First-principles data

1. the gas-phase dissociative ionization e⁻ + RuO3F2 → RuO3F + F⁺ + 2 e⁻: CCSD(T)//ωB97X-D3(BJ) (remark: not checked against measurements; some of this molecule's thresholds have a large triples correction) thermochemical threshold energy at 0 K 19.08 eV
2. a-InGaZnO4 (cooling rate 3 K/ps), O atom (bonded to 1 In and 3 Zn; 3.36 Å from the defect) at an O vacancy holding two H (charge +2; as one H on metal and a hydroxyl; the missing O was bonded to 3 In and 1 Zn; nearest metals In at 2.1 Å, In at 2.1 Å, In at 2.6 Å, Zn at 2.7 Å and Ga at 3.2 Å): r2SCAN (remark: such values missed their lab check; a learned potential made the glass) quadrupole coupling C_Q of ¹⁷O -1.66 MHz, field-gradient asymmetry η 0.59
3. amorphous HfO2 film surface carrying 6.7 fluorine atoms per nm², etch step *HfF4 + *O + HF(g) + H2O(g) → *HfF4-F + *O-H + H2O(g) (HF splitting its H-F bond over HfF4 and O, with H2O as the proton's relay), site with one Hf atom initially bonded to three O (1.96, 2.03, 2.03 Å) and four F (2.16, 2.18, 2.25, 2.43 Å), 1.19 nm² surface cell: rev-vdW-DF2//r2SCAN+rVV10 (remark: not checked against measurements; a barrierless path may exist; a higher saddle may lie on the way; one patch of a glass that a learned potential made; one site of one small amorphous model; other bonds change too; the product isn't quite the equation's; the saddle covers only a later part of the step; the saddle covers only part of the step; the surface is metastable, as it has a lower form) reverse barrier (from the adsorbed products) 0.26 eV
4. HfO2/GaAs(110) stack, model's 2 As atoms bonded to three Ga and one H in the GaAs in a stack: PBEsol on HSE06 geometries (remark: atoms' shifts narrowly missed their lab check; one small model of the interface) mean initial-state As 3d binding-energy shift (relative to the mean line inside the GaAs) 0.22 eV, lowest initial-state As 3d binding-energy shift (relative to the mean line inside the GaAs) 0.15 eV, highest initial-state As 3d binding-energy shift (relative to the mean line inside the GaAs) 0.29 eV